DFT results

HSE06 predicts that Ca2FeVO6 (P2_1/c) has a calculated band-gap energy of 2.55 eV. HSE06 predicts that SiH2 (P21/m) has a calculated band-gap energy of 4.40 eV. r²SCAN+rVV10 predicts that Cs3Bi2I3Cl6 (P-3m1) has a calculated band-gap energy of 2.94 eV. HSE06 gives Np2H2Br3Cl (P3m1) a calculated band-gap energy of 2.96 eV.